Task: estimate the PBEsol result for UWN4 (space group P4/mmm) (+1.5% biaxial strain in the (001) plane).
Answer: density of states within about 0.2 eV of the Fermi level 0.463 states/eV per atom, energy relative to the unstrained cell 9.667 meV/atom and mean in-plane stress, positive in tension 9.071 GPa

Task: estimate the SOGGA result for Ta5AgIn4 (space group P4/mmm).
Answer: density of states within about 0.2 eV of the Fermi level 0.569 states/eV per atom

Task: estimate the r²SCAN result for SrZn4Sb4 (space group I4/m).
Answer: density of states within about 0.2 eV of the Fermi level 0.375 states/eV per atom

Task: estimate the r²SCAN result for full-Heusler ZrCo2Ga (space group Fm-3m).
Answer: density of states within about 0.2 eV of the Fermi level 0.359 states/eV per atom, mean Fermi velocity 3.999 10⁵ m/s, spin polarisation near the Fermi level 78.51 % and largest spin moment on one atom 0.775 μB

Task: estimate the rMS-RPBEl result for Nb2Ta5 (space group I4/mmm) (biaxial ε∥ = -4.5%, (001) plane) (remark: doubtful: the average over energy may be far from the value at the Fermi level itself, and can even change the other way).
Answer: density of states within about 0.2 eV of the Fermi level 1.334 states/eV per atom

Q: What does SOGGA give for orthorhombic SnPd (uniaxial [010] strain of -1.6%)?
A: The density of states within about 0.2 eV of the Fermi level is 0.244 states/eV per atom.

Task: estimate the OFR2 result for Nb3TiGe2Sn2 (space group P3m1).
Answer: density of states within about 0.2 eV of the Fermi level 0.490 states/eV per atom

Task: estimate the LDA result for RuIr (space group I41/amd).
Answer: density of states within about 0.2 eV of the Fermi level 0.894 states/eV per atom and mean Fermi velocity 6.645 10⁵ m/s

Q: What does LDA give for In3Ca (space group Pm-3m) (remark: doubtful)?
A: The density of states within about 0.2 eV of the Fermi level is 0.439 states/eV per atom and the mean Fermi velocity is 8.451 10⁵ m/s.

Task: estimate the PBEsol result for MgIrSrBa (space group R3m) (biaxial ε∥ = +2.4%, (0001) plane).
Answer: density of states within about 0.2 eV of the Fermi level 0.762 states/eV per atom, mean Fermi velocity 3.497 10⁵ m/s, energy relative to the unstrained cell 9.845 meV/atom and mean in-plane stress, positive in tension 1.800 GPa

Q: What does LDA give for Ge3S2Te4 (space group P3m1) (biaxial ε∥ = -0.5%, (0001) plane)?
A: The density of states within about 0.2 eV of the Fermi level is 0.694 states/eV per atom.

Task: estimate the r²SCAN result for Ta2CoCuAl4 (space group R-3m).
Answer: density of states within about 0.2 eV of the Fermi level 0.619 states/eV per atom

Task: estimate the AM05 result for ZnSr4 (space group I4/mmm).
Answer: density of states within about 0.2 eV of the Fermi level 1.013 states/eV per atom

Task: estimate the HSEsol result for CsCl-type YSb (space group Pm-3m).
Answer: density of states within about 0.2 eV of the Fermi level 0.511 states/eV per atom

Task: estimate the mBEEF result for MgErNi4 (space group F-43m).
Answer: density of states within about 0.2 eV of the Fermi level 1.545 states/eV per atom, spin polarisation near the Fermi level -79.61 % and largest spin moment on one atom 2.424 μB

Task: estimate the r²SCAN result for SrMoO3 (space group Imma) (+4.5% shear strain between [100] and [001]) (remark: doubtful).
Answer: density of states within about 0.2 eV of the Fermi level 0.413 states/eV per atom